Task: estimate the RPBE on rescaled r²SCAN geometries result for (100) cleavage of cubic CuZn (No. 221) (cut between atomic planes 1.46 Å apart, with Zn outermost on one side and Cu on the other) (remark: not checked against measurements).
Answer: relaxed work of separation (both faces together, in the 1×1 cell) 2.30 J/m², rigid work of separation (both faces together, unrelaxed) 2.35 J/m² and peak traction (in rigid separation, estimated at r2SCAN's peak opening) 14.0 GPa

Task: estimate the r²SCAN+rVV10 on r²SCAN geometries result for (100) cleavage of cubic cadmium selenide (No. 216) (with a stepped cut in a cell of 6.13 × 6.13 Å) (remark: not checked against measurements; may depend on the slab's thickness).
Answer: relaxed work of separation (both faces together, for the lowest structure found in r2SCAN) 1.131 J/m²

Q: What does optB88-vdW on rescaled r²SCAN+rVV10 geometries give for (0001) cleavage of trigonal hafnium diselenide (No. 164) (1T polytype, cut between atomic planes 3.10 Å apart, with Se outermost on both sides) (remark: not checked against measurements)?
A: The relaxed work of separation (both faces together, in the 1×1 cell) is 0.332 J/m², the rigid work of separation (both faces together, unrelaxed) is 0.332 J/m² and the peak traction (in rigid separation, estimated at r2SCAN+rVV10's peak opening) is 1.45 GPa.

Task: estimate the DFT (r2SCAN) result for (111) cleavage of cubic boron arsenide (No. 216) (cut between atomic planes 2.07 Å apart, with B outermost on one side and As on the other) (remark: not checked against measurements; may depend on the slab's thickness).
Answer: relaxed work of separation (both faces together, in the 1×1 cell) 4.02 J/m², rigid work of separation (both faces together, unrelaxed) 4.45 J/m² and rigid work of separation per broken bond 2.76 eV

Task: estimate the PBEsol on rescaled r²SCAN geometries result for cleavage along a (100) plane doped with S at Mo sites in cubic molybdenum (No. 229) (2.52 S per nm² or 1 per 4 primitive cells of the plane, neutral cell, cut between atomic planes 1.58 Å apart) (remark: not checked against measurements; may be of another magnetic state).
Answer: relaxed work of separation (both faces together) 5.96 J/m²

Task: estimate the rev-vdW-DF2 on rescaled r²SCAN+rVV10 geometries result for (001) cleavage of orthorhombic phosphorus (No. 64) (black-phosphorus-type structure, axes a < c < b, cut between atomic planes 0.76 Å apart) (remark: not checked against measurements; may be of another magnetic state).
Answer: relaxed work of separation (both faces together, in the 1×1 cell) 1.802 J/m², rigid work of separation (both faces together, unrelaxed) 1.891 J/m² and peak traction (in rigid separation, estimated at r2SCAN+rVV10's peak opening) 10.5 GPa

Task: estimate the r²SCAN+rVV10 on r²SCAN geometries result for cleavage on the (101) plane of TiSi (Pnma) (FeB-type structure, axes b < c < a, cut between atomic planes 0.38 Å apart, with Ti outermost on both sides) (remark: not checked against measurements; r2SCAN probably overstates the clean faces' magnetism).
Answer: relaxed work of separation (both faces together, in the 1×1 cell) 5.06 J/m², rigid work of separation (both faces together, unrelaxed) 5.64 J/m² and peak traction (in rigid separation, estimated at r2SCAN's peak opening) 32.8 GPa